Relaxed structures from a DFT study of Ca on Mg's site in MgZnSe2 (P-4m2)

They can include metastable forms and reference structures, such as a clean host or a free molecule. Learned potentials proposed many of the starting structures, and made any amorphous part.

A periodic cell (CaMg11Se24Zn12, charge +1, net moment 1 μB), relaxed in DD-RSH-CAM:
48
Lattice="-4.0806 -8.1612 -5.8158 4.0806 -8.1612 5.8158 -8.1612 4.0806 5.8158" pbc="T T T"
Zn -6.174 -6.219 -2.976
Zn -2.08 -10.238 -2.849
Zn -2.056 -6.076 -2.817
Se -6.33 -4.083 -1.634
Se -2.035 -12.279 -1.499
Se -6.173 -8.175 -1.518
Se -2.033 -8.156 -1.518
Se -2.145 -4.04 -1.447
Mg -4.096 -8.1 -0.075
Mg -0.023 -12.217 0.012
Mg -0.018 -8.159 0.011
Mg -4.199 -4.065 0.04
Mg -0.08 -4.083 0.037
Mg -8.061 -4.066 0.298
Se -4.046 -10.163 1.364
Se -0.002 -10.195 1.507
Se -4.147 -6.117 1.502
Se -0.042 -6.124 1.497
Se -4.143 -2.032 1.518
Se 0.006 -14.17 1.605
Se -8.185 -6.176 1.586
Se -0.026 -2.102 1.587
Se -8.181 -1.956 1.597
Zn -6.019 -10.092 2.788
Zn -2.079 -10.132 2.82
Zn 2.028 -10.221 2.905
Zn -2.081 -6.106 2.891
Zn 2.001 -6.111 2.877
Zn -2.093 -2.072 2.918
Zn -6.134 -6.138 2.972
Zn -6.129 -2.012 2.986
Se -5.54 -12.244 4.068
Se 2.006 -8.166 4.228
Se -6.125 -8.194 4.344
Se -2.087 -8.163 4.278
Se -6.131 -4.081 4.341
Se -2.091 -4.1 4.315
Se -6.166 0.033 4.375
Ca -7.906 -12.219 5.695
Mg -0.01 -8.229 5.73
Mg -4.08 -8.134 5.829
Mg -4.095 -4.087 5.846
Mg -0.018 -4.104 5.762
Mg -4.099 -0.016 5.842
Se 0.027 -6.187 7.203
Se -4.053 -6.114 7.377
Se -4.061 -2.057 7.358
Zn -1.941 -6.241 8.634
